We ran r²SCAN+rVV10 on the etch step (*Ge)(*Si)GeF2 + HF(g) → (*Ge)GeF3 + *SiH (HF breaking the Ge-Si back bond; once the site has reacted with 1 HF) on H-covered Si₀.₅Ge₀.₅(100) surface (2×1, 1 H on each dimer atom) (at the Ge initially bonded to F at 1.75 and 1.77 Å, Si at 2.39 Å and Ge at 2.43 Å, breaking its 2.39 Å bond, 1.22 nm² cell) (remark: one random arrangement of the alloy) and found that its Ge-F distance at the transition state (a bond that the reaction forms) is 1.96 Å, its Si-H distance at the transition state (a bond that the reaction forms) is 1.78 Å, its scissile F–H bond length in the transition structure is 1.19 Å, its scissile Ge–Si bond length in the transition structure is 2.92 Å and its lower bound on the wavenumber of the unstable (imaginary) mode at the TS is 899 cm⁻¹.